Calculated properties

Compound, Space group, System, Method, Remark, Result
corundum (Al2O3), -, "silver in an interstitial position (Ag_i), charge 0, spin 1/2, about C3 symmetry, nucleus: O with 3 Al at 1.80 to 1.90 Å and 1 Ag at 2.22 Å, 2.46 Å from the atom with the most spin, mean of 3 alike", DD-PBE0 on HSE06 geometries, this charge is never the stable one, isotropic part of the ¹⁷O hyperfine tensor -152 MHz; ¹⁷O dipolar hyperfine coupling T (A∥ = a_iso + 2T) -16.1 MHz; nuclear quadrupole coupling constant of ¹⁷O 2.63 MHz; atomic spin population (Voronoi partitioning) 0.109 electrons
monoclinic ZrO2, P21/c, "Cl on O's site next to interstitial H, charge +1, spin 1/2, on the O site with 3 Zr at a mean 2.09 Å, about C1 symmetry, nucleus: O with 4 Zr at 2.14 to 2.27 Å, 2.2 Å from the atom with the most spin", r2SCAN on HSE06 geometries, this charge is never the stable one; in a test radical the isotropic part was over 25% off the all-electron value, isotropic part of the ¹⁷O hyperfine tensor -0.33 MHz; ¹⁷O dipolar hyperfine coupling T (A∥ = a_iso + 2T) -2.59 MHz
monoclinic HfO2, P21/c, "Ba on Hf's site next to F on O's site, charge 0, spin 1/2, on the O site with 3 Hf at a mean 2.08 Å, about C1 symmetry, nucleus: O with 3 Hf at 2.00 to 2.88 Å, 1 O at 2.04 Å and 1 Ba at 2.45 Å, 2.04 Å from the atom with the most spin", r2SCAN on HSE06 geometries, this charge is never the stable one; in a test radical the isotropic part was over 25% off the all-electron value, isotropic part of the ¹⁷O hyperfine tensor -85.3 MHz; ¹⁷O dipolar hyperfine coupling T (A∥ = a_iso + 2T) -71.2 MHz